First-principles data

[r²SCAN] BaSnTeO6 in P-6c2, on the lattice of BaGeTeO6: calculated minimum direct band gap = 4.371 eV
[r²SCAN] Ag2GeSeTe in P21/m (remark: without LO-TO splitting): highest phonon wavenumber at q = 0 (without LO–TO splitting) = 226 cm⁻¹
[r²SCAN] chalcopyrite-type CuPN2, -1.2% uniaxial strain along [001]: low-frequency dielectric constant = 10.3
[GGA-PBEsol] Ti4Si3Pd in P4/mmm (remark: without LO-TO splitting): highest phonon wavenumber at q = 0 (without LO–TO splitting) = 350 cm⁻¹
[PET-OMat-S (machine-learned potential)] GaAl2BP4 in R3m, +1.2% biaxial strain in the (0001) plane: E_strained − E_unstrained = 3.124 meV/atom, ⟨σ∥⟩ (tension positive) = 2.204 GPa
[GGA-PBEsol] CaAg2Ga3 in P6/mmm, on the lattice of CaPd2Ga3: (ρλ)_c = 13.41 10⁻¹⁶ Ω m²
[HSE06] SrIrAl4Si2 in P4/mmm: electronic density of states near the Fermi level (within about 0.2 eV) = 0.183 states/eV per atom, shear modulus (VRH average) = 59.23 GPa, VRH Young's modulus = 148.4 GPa, elastic stiffness constant C11 = 170.1 GPa, elastic stiffness constant C12 = 67.12 GPa, elastic stiffness constant C13 = 61.83 GPa
[r²SCAN] Nb4Rh4Sn3Sb in P-43m (remark: without LO-TO splitting): highest phonon wavenumber at q = 0 (without LO–TO splitting) = 223 cm⁻¹
[PET-OMat-S (machine-learned potential)] HfNb2VN4 in P3m1: shear modulus (VRH average) = 136.8 GPa, VRH Young's modulus = 355.1 GPa, elastic stiffness constant C11 = 499.1 GPa, elastic stiffness constant C12 = 178.4 GPa, elastic stiffness constant C13 = 183.7 GPa, elastic stiffness constant C33 = 555.0 GPa
[GGA-PBEsol] ordered Mg2Sn0.75Ge0.25 in Pm-3m: E_f = -0.22 eV atom⁻¹
[PET-MAD-S 1.6+D3(BJ) (machine-learned potential)] MgLaCuP2 in P3m1: elastic stiffness constant C44 = 41.71 GPa, Voigt-Reuss-Hill Poisson ratio ν_VRH = 0.262, polycrystalline P-wave velocity = 5.399 km/s, S-wave velocity of the polycrystalline material = 3.068 km/s, elastic-constant Debye temperature TD = 372.5 K
[GGA-PBEsol] Hg7S6Se in R3m: elastic stiffness constant C44 = 13.29 GPa, Voigt-Reuss-Hill Poisson ratio ν_VRH = 0.379, polycrystalline P-wave velocity = 3.212 km/s, S-wave velocity of the polycrystalline material = 1.416 km/s, elastic-constant Debye temperature TD = 161.0 K
[HSEsol] WTiSn2S8 in C2/m: electronic density of states near the Fermi level (within about 0.4 eV) = 0.313 states/eV per atom
[LDA+U] PdO2 in P-3m1 (remark: without LO-TO splitting): highest phonon wavenumber at q = 0 (without LO–TO splitting) = 599 cm⁻¹
[TM] Li2AgAuZrS4 in I222: electron effective mass = 0.38 m₀
[GGA-PBEsol] fergusonite LuNbO4 in C2/c, +2% biaxial strain in the (001) plane, other dimensions held: calculated VBM–CBM gap = 3.63 eV